Computed values

Crystal, Space group, Theory, Density [g/cm³], E_compound − E_competing phases [meV atom⁻¹], Cohesive energy [eV/atom]
NaLaO2, R-3m, r2SCAN, 5.00, 49, 5.51